First-principles data

Task: estimate the GGA-PBEsol result for YInCO (R-3m).
Answer: hole effective mass (harmonic mean over directions) 0.252 mₑ, Hill shear modulus 73.74 GPa, polycrystalline Young's modulus (Hill) 187.5 GPa, elastic constant C11 271.5 GPa and elastic constant C12 71.16 GPa

Task: estimate the GGA-PBEsol result for ordered Mg0.4Cd0.2Hg0.2Zn0.2S (Cm).
Answer: unit-cell parameter a 13.25 Å, b-axis lattice constant 4.005 Å, cell parameter along the c axis 9.831 Å, volumetric mass density 4.289 g cm⁻³, mean nearest-neighbour (NN) spacing 2.413 Å and cell angle beta (conventional cell) 119.3 deg

Task: estimate the GGA-PBEsol result for Mg2Sc2MoWO8 (C2/m) (-1.5% uniaxial strain along [010]) (remark: not the ground state).
Answer: maximum local spin moment 0.986 Bohr magnetons, elastic strain energy 1.727 meV per atom and σ_uniaxial (tensile > 0) -3.248 GPa

Q: What does HSE12+SOC give for ZrRuRh2B (P4/mmm)?
A: The calculated energy band gap is 0.00 eV.

Task: estimate the GGA-PBEsol result for LaAu2Sn2 (I4/mmm).
Answer: atomic volume 23.9 Å³ per atom

Q: What does SevenNet-0 (machine-learned potential) give for ordered AgGaS0.5Se1.5 (C2)?
A: The atomic volume is 24.8 Å³ per atom.

Q: What does GGA-PBEsol give for YZrSb (P4/nmm)?
A: The atomic volume is 24.6 Å³ per atom.

Q: What does MACE-MPA-0 (machine-learned potential) give for Ti4CuAgAl6 (C2/m)?
A: The formation energy is -0.33 eV atom⁻¹.

Task: estimate the DFT-LDA result for NaGa4 (I4/mmm).
Answer: formation energy -0.15 eV atom⁻¹

Task: estimate the TM result for L12 TiIr3.
Answer: formation energy -0.71 eV atom⁻¹

Task: estimate the r²SCAN result for Tl2ZrF6 (P-3m1) (remark: without LO-TO splitting).
Answer: highest optical phonon frequency at Γ 569 1/cm

Q: What does GGA-PBEsol give for TaNbCN (P-3m1)?
A: The formation energy is -0.69 eV atom⁻¹.

Q: What does PET-OMat-S (machine-learned potential) give for CuAg4In3 (P-6m2)?
A: The atomic volume is 20.5 Å³ per atom.

Q: What does DD-RSH-CAM give for ordered Cs0.5K0.5HI2 (I422)?
A: The calculated energy band gap is 5.96 eV.

Q: What does LDA (VWN) give for chalcopyrite-type ZnSnSb2 (+1.5% biaxial strain in the (110) plane)?
A: The calculated energy band gap is 0.00 eV.
Measurements on unstrained ZnSnSb2 (chalcopyrite, I-42d) find a band gap of 0.4 eV (298 K).

Task: estimate the DFT-LDA result for Cd2MnI5Cl (Cm) (-1.5% uniaxial strain along [100]).
Answer: atomic volume 29.8 Å³ per atom